Ti2TaMoGeSi in P4mm, 1 + 1 superlattice
functional: r2SCAN+rVV10
theoretical electronic band gap: 0.00 eV

AgAl2CuO4 in R-3m, (1+1) SL
functional: PBEsol
electron band mass: 0.72 m_0

CuInTe2 in Pmn21
functional: PET-OMat-S (machine-learned potential)
K_0: 40 GPa
measured: CuInTe2 (chalcopyrite, I-42d): bulk modulus 45.4 GPa

AgH4Li3S4 in P2
functional: r2SCAN
electron band mass: 0.46 m_0

ScTiCuAl3 in P3m1, 1 + 1 superlattice
functional: LDA
electronic density of states near the Fermi level (within about 0.4 eV): 0.566 states/eV per atom

Li4Ag in I4/m
functional: WC
electronic density of states near the Fermi level (within about 0.4 eV): 0.370 states/eV per atom

Hf2Si2TaW in Pmn21, (2+2) SL
functional: r2SCAN
theoretical electronic band gap: 0.00 eV

CrPt2V in P4/mmm, (1+1) SL
functional: MACE-MPA-0 (machine-learned potential)
ΔH_f: -0.37 eV/atom

Se2Y in Immm
functional: MACE-MPA-0 (machine-learned potential)
volume per atom: 25.0 Å³ per atom

Ni4CuAu in P-3m1, 2 + 2 superlattice
functional: EAM (force field)
volume per atom: 12.3 Å³ per atom

LaAuCuGa2 in P4/nmm
functional: PET-OMat-S (machine-learned potential)
volume per atom: 19.9 Å³ per atom

Hf6MnInBi in P-6
functional: PBEsol
volume per atom: 20.6 Å³ per atom

PbSe2Sn, atomically thin sheet
functional: r2SCAN
remark: doubtful
EA: 4.98 eV

Ge4MoV in Cmmm, (1+1) SL
functional: optPBE-vdW
volume per atom: 15.4 Å³ per atom

Cu2Ta5V5 in Pmma, (2+2) SL
functional: HSE06
electronic density of states near the Fermi level (within about 0.4 eV): 0.854 states/eV per atom

GaLiRhZn in P-1, (2+2) SL
functional: r2SCAN
average distance d_avg from Li to the 11 nearest atoms: 2.693 angstrom

Co2Ag in I4/mmm
functional: PBEsol
volume per atom: 12.6 Å³ per atom

HfN4RuTiZr in P2/m, (1+1) SL
functional: HSE06
theoretical electronic band gap: 0.00 eV

NpGa2 in P6/mmm
functional: HSE12s
magnetic moment: 1.49 μB per atom

BaO3Ti in Amm2
functional: PBEsol
remark: doubtful
hole effective mass (harmonic mean over directions): 1.197 m_0

V2CGe in P63/mmc
functional: optB88-vdW
remark: doubtful: it includes the strain energy of another functional's geometry
ΔH_f: -0.52 eV/atom

AgCuMg4Ru2 in P4/mmm, (2+2) SL
functional: r2SCAN
electronic density of states near the Fermi level (within about 0.4 eV): 0.457 states/eV per atom

SeTe2, atomically thin sheet, 180°-twisted bilayer, Te-on-Se stacking
functional: rVV10
remark: doubtful
valence band maximum below the vacuum level: 5.79 eV

AuGa2PdZr2 in P-6m2, (1+1) SL
functional: mBEEF
volume per atom: 17.2 Å³ per atom